| compound | system | theory | remark | result |
|---|---|---|---|---|
| bare Ru(0001) | tricarbonyl(trimethylenemethane)ruthenium adsorbed on a full inhibitor layer of (dimethylamino)dimethyl(octyl)silane (bound by SiMe2(nOct)(NMe2) → SiC12H28N* + ½ H2; 1.9 per nm²), less one molecule per cell,, 1.57 nm² cell, gas at 10 Pa | transition-state theory on r²SCAN+rVV10 | not checked against measurements; it binds more strongly between the inhibitors; the reference layer relaxed to a lower form; with estimated vibrations | log10 of the equilibrium fractional coverage by the intact molecule, ignoring reactions (250 °C) -9.6 |
| amorphous WO3 with 4.1 OH per nm² (a model of tungsten's native oxide) | MoO2Cl2 adsorbed on a full inhibitor layer of 3-hexyne (bound by hexyne + H* → C6H11*; 2.7 per nm²), less one molecule per cell,, 1.46 nm² cell, gas at 10 Pa | transition-state theory on optB88-vdW//r²SCAN+rVV10 | not checked against measurements; one patch of a glass that a learned potential made; with estimated vibrations | log10 of the equilibrium fractional coverage by the intact molecule, ignoring reactions (400 °C) -8.0 |
| chlorinated (-111) face of monoclinic-phase HfO2 with 2.3 singly coordinated and 6.9 bridging Cl ligands per nm² | tricarbonyl(trimethylenemethane)ruthenium adsorbed, 1.31 nm² cell, gas at 10 Pa | transition-state theory on HSE06-D3(BJ)//r²SCAN+rVV10 | not checked against measurements; includes the strain of a crowded layer | log10 of the equilibrium fractional coverage by the intact molecule, ignoring reactions (250 °C) -7.9 |
| TiN (100), bare | Mo(CO)6 adsorbed on a full inhibitor layer of octylphosphonic acid (bound by OctPO3H2 → PC8H18O3* + ½ H2; 5.0 per nm²), less one molecule per cell,, 1.78 nm² cell, gas at 10 Pa | transition-state theory on rev-vdW-DF2//r²SCAN+rVV10 | not checked against measurements; with estimated vibrations | log10 of the equilibrium fractional coverage by the intact molecule, ignoring reactions (250 °C) -9.1 |
| bare amorphous Al2O3 | HfCl4 adsorbed on a full inhibitor layer of aniline (bound by aniline → C6H6N* + H*; 2.7 per nm²), less one molecule per cell,, 1.11 nm² cell, gas at 10 Pa | transition-state theory on ωB97M-V//r²SCAN+rVV10 | not checked against measurements; one patch of a glass that a learned potential made; with estimated vibrations | log10 of the equilibrium fractional coverage by the intact molecule, ignoring reactions (250 °C) 0.0 |
| clean W(110) | tricarbonyl(trimethylenemethane)ruthenium adsorbed on a full inhibitor layer of butanal (bound by butanal → C4H7O* + ½ H2; 4.0 per nm²), less one molecule per cell,, 1.48 nm² cell, gas at 10 Pa | transition-state theory on r²SCAN+rVV10 | not checked against measurements; it binds more strongly between the inhibitors; with estimated vibrations | log10 of the equilibrium fractional coverage by the intact molecule, ignoring reactions (250 °C) -5.2 |
| amorphous Ta2O5 (4.7 OH per nm²) after chemisorption of (ethylcyclopentadienyl)(dimethylpentadienyl)ruthenium as O-Ru(EtCp)* at O-H* sites with release of Hdmpd | H2 adsorbed, 1.27 nm² cell, gas at 10 Pa | transition-state theory on r²SCAN+rVV10 | not checked against measurements; a bond of the adsorbed molecule is much longer than in the gas; one patch of a glass that a learned potential made; the precursor's own reaction is doubtful; the slab has a lower form | log10 of the equilibrium fractional coverage by the intact molecule, ignoring reactions (250 °C) -6.2 |
| clean Cu(111) | bis(ethylcyclopentadienyl)ruthenium adsorbed on a full inhibitor layer of butylphosphonic acid (bound by BuPO3H2 → PC4H10O3* + ½ H2; 5.4 per nm²), less one molecule per cell,, 1.48 nm² cell, gas at 10 Pa | transition-state theory on rev-vdW-DF2//r²SCAN+rVV10 | not checked against measurements; the reference layer relaxed to a lower form; with estimated vibrations | log10 of the equilibrium fractional coverage by the intact molecule, ignoring reactions (250 °C) -10.5 |
| clean Mo(110) | H2 adsorbed on a full inhibitor layer of C6H6 (bound by C6H6 → C6H5* + ½ H2; 2.6 per nm²), 1.54 nm² cell, gas at 10 Pa | transition-state theory on optB88-vdW//r²SCAN+rVV10 | r2SCAN+rVV10 missed its lab check on layers' densities and losses | log10 of the equilibrium fractional coverage by the intact molecule, ignoring reactions (250 °C) -7.9 |
| hydroxylated rutile SnO2(110), with 4.7 terminal OH and 4.7 bridging OH per nm² | HfCl4 adsorbed on a full inhibitor layer of (dimethylamino)trimethylsilane (bound by SiMe3(NMe2) + H* → SiC3H9* + C2H7N; 2.3 per nm²), 1.29 nm² cell, gas at 10 Pa | transition-state theory on rev-vdW-DF2//r²SCAN+rVV10 | not checked against measurements; sensitive to the slab's thickness; with estimated vibrations | log10 of the equilibrium fractional coverage by the intact molecule, ignoring reactions (250 °C) -11.0 |
| a-SiO2 with a surface OH coverage of 4.1 per nm² | dicarbonyl(methylcyclopentadienyl)(nitrosyl)molybdenum adsorbed on a full inhibitor layer of (dimethylamino)trimethylsilane (bound by SiMe3(NMe2) + H* → SiC3H9* + C2H7N; 2.8 per nm²), 1.45 nm² cell, gas at 10 Pa | transition-state theory on HSE06-D3(BJ)//r²SCAN+rVV10 | not checked against measurements; one patch of a glass that a learned potential made; the slab has a lower form; with estimated vibrations | log10 of the equilibrium fractional coverage by the intact molecule, ignoring reactions (250 °C) -8.6 |
| Si(100)-(2×1), with one Cl on each dimer atom | bis(cyclopentadienyl)ruthenium adsorbed, 1.18 nm² cell, gas at 10 Pa | transition-state theory on r²SCAN+rVV10 | not checked against measurements | log10 of the equilibrium fractional coverage by the intact molecule, ignoring reactions (250 °C) -7.8 |
| Cl- and NH-capped β-Si3N4(0001) (6.0 and 6.0 sites/nm², respectively) | bis(cyclopentadienyl)ruthenium adsorbed, 1.50 nm² cell, gas at 10 Pa | transition-state theory on ωB97M-V//r²SCAN+rVV10 | not checked against measurements | log10 of the equilibrium fractional coverage by the intact molecule, ignoring reactions (250 °C) -8.1 |
| bare C54-TiSi2(001) slab | HfCl4 adsorbed on a full inhibitor layer of pyridine (bound by pyridine → C5H4N* + H*; 3.8 per nm²), less one molecule per cell,, 1.57 nm² cell, gas at 10 Pa | transition-state theory on r²SCAN+rVV10 | not checked against measurements; the slab has a lower form; with estimated vibrations | log10 of the equilibrium fractional coverage by the intact molecule, ignoring reactions (250 °C) 0.0 |
| distorted cubic TaN(100), bare | HfCl4 adsorbed on a full inhibitor layer of bis(dimethylamino)dimethylsilane (bound by SiMe2(NMe2)2 → SiC4H12N* + C2H6N*; 1.3 per nm²), 1.54 nm² cell, gas at 10 Pa | transition-state theory on rev-vdW-DF2//r²SCAN+rVV10 | not checked against measurements; its electronic state is in doubt; the ideal slab's distortion is peculiar to this cell; with estimated vibrations | log10 of the equilibrium fractional coverage by the intact molecule, ignoring reactions (250 °C) -2.4 |
| clean NiSi(010) (Pnma setting, b the shortest axis) | bis(ethylcyclopentadienyl)ruthenium adsorbed on a full inhibitor layer of aniline (bound by aniline → C6H6N* + H*; 2.7 per nm²), less one molecule per cell,, 1.13 nm² cell, gas at 10 Pa | transition-state theory on rev-vdW-DF2//r²SCAN+rVV10 | not checked against measurements; crowded by its periodic images; the slab has a lower form; with estimated vibrations | log10 of the equilibrium fractional coverage by the intact molecule, ignoring reactions (250 °C) -4.1 |